Formula & Symmetry & Functional & Remark & Calculated band gap Eg [eV] \\
\hline
Li₃CrH₇ & Cm, No. 8 & hybrid DFT (HSE06) & - & 3.99 \\
Pd₂OF₂ & P1, No. 1 & hybrid DFT (HSE06) & - & 1.28 \\
YZn₂Si₂ & I4/mmm, No. 139 & DFT (r2SCAN) & - & 0.00 \\
Hf₄TiN₄ & I4/m, No. 87 & hybrid DFT (HSE06) & - & 0.00 \\
KAg5Cl6 & C2/m & hybrid DFT (HSE06) & - & 2.95 \\
La₂MnFeO₆ & C2/m, No. 12 & hybrid DFT (HSE06) & - & 2.26 \\
C₄₈H₂₀Cl₄ & P1̄, No. 2 & hybrid DFT (HSE06) & - & 2.67 \\
NiZrSnSe₃ & Cmcm, No. 63 & hybrid DFT (HSE06) & - & 0.00 \\
Y₂RuPdC & P4/mmm, No. 123 & hybrid DFT (HSE06) & - & 0.00 \\
Sr2La2O5 & Cmce & hybrid DFT (HSE06) & - & 4.95 \\
BaUO₂(PO₄)F & P2₁/c, No. 14 & DFT (r2SCAN) & - & 2.53 \\
ordered W₀.₅Mo₀.₅O₂ & Cmmm, No. 65 & hybrid DFT (HSE06) & - & 0.25 \\
CsAu₂AsS₄ & I222, No. 23 & r2SCAN+rVV10 & - & 1.56 \\
C8H12O8Si & P-421c & r2SCAN+rVV10 & - & 5.14 \\
Sc₆Zn₃Ga & P2₁/m, No. 11 & DFT (r2SCAN) & - & 0.00 \\
TlPt(SO₄)₂ & C2/m, No. 12 & hybrid DFT (HSE06) & - & 2.77 \\
Cu₂MnSiTe₄ & I4̄2m, No. 121 & hybrid DFT (HSE06) & - & 1.47 \\
K₃PaU₂Te₆ & C2/m, No. 12 & hybrid DFT (HSE06) & - & 0.00 \\
As2TeI & R-3m & hybrid DFT (HSE06) & - & 0.20 \\
Er2Te4O11 & C2/c & hybrid DFT (HSE06) & 4f levels left out & 4.62 \\
YRhAl & Pnma, No. 62 & DFT (r2SCAN) & - & 0.00 \\
C₆H₇NO₃S & Pca2₁, No. 29 & r2SCAN+rVV10 & - & 4.59 \\
LaCu4Au & F-43m & DFT (r2SCAN) & - & 0.00 \\
CsKZnH4 & Cmcm & hybrid DFT (HSE06) & - & 4.47 \\
K₂SiTe₃O₁₂ & R3̄m, No. 166 & hybrid DFT (HSE06) & - & 2.87 \\
Eu₂DyNbO₆ & I4/m, No. 87 & hybrid DFT (HSE06) & 4f levels left out & 1.83 \\
Sc4SeS4 & C2/m & hybrid DFT (HSE06) & - & 0.00 \\
Cr₃NiN & P2₁/m, No. 11 & DFT (r2SCAN) & - & 0.00 \\
SrWF6 & P-1 & GW (G0W0 from r2SCAN) & - & 4.29 \\
Sc₄V₂Ge₃C₃ & C2/c, No. 15 & DFT (r2SCAN) & - & 0.00 \\
Nb₅Se₈ & C2/m, No. 12 & hybrid DFT (HSE06) & - & 0.00 \\
Cs₃Rb₂AgCl₆ & C2/m, No. 12 & hybrid DFT (HSE06) & - & 4.70 \\